Task: estimate the r²SCAN with spin–orbit coupling result for C10H20Cl2N4Pd in P21/c.
Answer: spin splitting of the valence band 0.00 meV, valence-band spin-splitting coefficient α 0.00 eV Å, magnitude of the conduction-band spin splitting 0.00 meV and spin-splitting coefficient α for conduction electrons 0.00 eV Å

Task: estimate the r²SCAN result for K4La3BiO8 in R-3m.
Answer: conduction-band density-of-states effective mass 2.3 mₑ, 300 K effective density of conduction-band states N_C 8.9e+19 per cm³, energy separation to the next conduction band 0.46 eV, valence-band hole effective mass 2.1 mₑ, hole density-of-states effective mass 8.3 mₑ and N_v at 300 K 6.1e+20 per cm³

Task: estimate the r²SCAN result for AgSnSbS4 in Imma.
Answer: electric field gradient (EFG) V_zz at silver nuclei 2.65 ×10²¹ V/m², η of the EFG at Ag 0.14, electric field gradient (EFG) V_zz at tin nuclei -5.66 ×10²¹ V/m², η of the EFG at Sn 0.36, electric field gradient (EFG) V_zz at antimony nuclei 2.23 ×10²¹ V/m² and η of the EFG at Sb 0.80

Q: What does r²SCAN give for ScCu2Al2 in I4/mmm?
A: The 3d-projected local density of states at the Fermi level per eV per scandium atom is 0.98, the 3d-projected local density of states at the Fermi level per eV per copper atom is 0.11 and the 3p-projected local density of states at the Fermi level per eV per aluminum atom is 0.38.

Q: What does r²SCAN with spin–orbit coupling give for ZrS2 in P21/m?
A: The spin splitting of the valence band is 0.00 meV, the valence-band spin-splitting coefficient α is 0.00 eV Å, the magnitude of the conduction-band spin splitting is 0.00 meV and the spin-splitting coefficient α for conduction electrons is 0.00 eV Å.

Q: What does r²SCAN give for Rb2KCdH5 in I4/mcm?
A: The shortest Cd–H distance is 1.82 Å, the shortest Rb–H distance is 2.85 Å and the shortest K–H distance is 3.00 Å.

Task: estimate the r²SCAN result for CsLiCdF4 in P21/m.
Answer: conduction-band density-of-states effective mass 0.58 mₑ, 300 K effective density of conduction-band states N_C 1.1e+19 per cm³, energy separation to the next conduction band 2.62 eV, valence-band hole effective mass 20 mₑ, hole density-of-states effective mass 24 mₑ and N_v at 300 K 2.9e+21 per cm³

Q: What does r²SCAN give for Sr6MgTe8O22 in P1?
A: The mean Bader basin volume V_Bader of Sr is 17.4 Å3, the mean Bader basin volume V_Bader of Mg is 5.6 Å3, the mean Bader basin volume V_Bader of Te is 22.0 Å3 and the mean Bader basin volume V_Bader of O is 16.4 Å3.